Calculated properties

crystal; space group; functional; result
Ir₂Si; P6̄2m; HSE06; theoretical energy band gap 0.00 eV
Nb3Pd; Pm-3n; PBEsol; bulk elastic modulus 202 GPa